First-principles data

Compound  Space group  Theory  Remark  Result
CsBi(SO4)2  #148  HSE06  -  calculated least direct gap 6.01 eV; calculated band gap with spin-orbit coupling 4.64 eV; calculated least direct gap with spin-orbit coupling 4.66 eV
TaCo2Ru  #123  r2SCAN  With all its spins parallel, the crystal lies 63 meV per spin above this order in r2SCAN, which is far less than in the model. So its spins don't follow the model, and none of these values can be relied on  mean spins with what they induce (Co) 1.28 μB
LaCu2SiP  I4mm  r2SCAN  -  unscreened plasma energy of free electrons 3.48 eV; least unscreened plasma energy over polarisations 2.89 eV; lowest plasmon 15.01 eV; sunlight absorbed by an opaque piece 50 %; daylight through a 10 nm film 25 %; width of hyperbolic range 0.00 eV
Hg4MnTe5  #82  r²SCAN+rVV10  -  volume 34 Å³/atom
C14H18CoN12O8  #2  r²SCAN+rVV10  -  mean Bader charge (Co) 1.45 e; mean Bader charge (C) 0.78 e; mean Bader charge (O) -1.26 e; mean Bader charge (N) -0.70 e; mean Bader charge (H) 0.35 e
erythrite (Co3(AsO4)2·8H2O)  -  r²SCAN+U+rVV10  -  field gradient Vzz (As) 3.35 ×10²¹ V/m²; field gradient's asymmetry (As) 0.86; quadrupole coupling size (As) 25.2 MHz; highest NQR line (As) 14.0 MHz
BiSeCl  #62  r²SCAN+rVV10  -  mean Bader charge (Bi) 1.34 e; mean Bader charge (Se) -0.67 e; mean Bader charge (Cl) -0.67 e
Pt7ZnBi2P2  #139  r2SCAN  -  interband ε2 (0.5 eV) 88; interband ε2 (0.75 eV) 52; interband ε2 (1 eV) 37; interband ε2 (1.25 eV) 34; interband ε2 (1.5 eV) 34; interband ε2 (2 eV) 28
Sr2MgPd4Si3  P-4m2  r2SCAN  -  permittivity at 633 nm (ε1) -8.8; permittivity at 633 nm (ε2) 11
C13H16ClCuN3O3  P-1  r²SCAN+rVV10  -  quadrupole coupling size (Cl) 7.06 MHz; highest NQR line (Cl) 3.84 MHz
Mg2Rh5CuSi2  #127  r2SCAN  -  formation energy -0.6 eV/atom
YMgZn3  #63  r2SCAN  -  wavelength (dip in reflectance) 470 nm; reflectance (dip in reflectance) 51 %
LiMgInF6  #102  r²SCAN shifted to the HSE06 gap  -  onset of direct absorption at 1 per μm 7.95 eV; calculated onset above band gap 0.33 eV; onset of direct absorption at 10 per μm 8.38 eV; direct absorption at 589 nm 0.00 per μm; efficiency of an ideal solar cell 0.5 μm thick by direct absorption 0.0 %
Ho2O2S  #164  r2SCAN  -  field gradient Vzz (O) -1.63 ×10²¹ V/m²; field gradient's asymmetry (O) 0.00; quadrupole coupling size (O) 1.01 MHz; highest NQR line (O) 0.302 MHz; field gradient Vzz (S) 1.72 ×10²¹ V/m²; field gradient's asymmetry (S) 0.00
TlBrO4  #62  r2SCAN  -  nearest neighbours (Br–O) 1.62 Å; nearest neighbours (Tl–O) 2.94 Å
Zr2NbIr  P4/mmm  r2SCAN  -  reflectance (450 nm) 57 %; reflectance (550 nm) 62 %; reflectance (633 nm) 63 %; reflectance (650 nm) 63 %